According to EAM (force field), Ti4CoCuAl4 (#38) (remark: doubtful: it relaxed to a cell whose proportions differ from the given one's by over 8%) has a polycrystalline transverse sound velocity of 2.640 km/s and a Θ_D (elastic) of 348.8 K.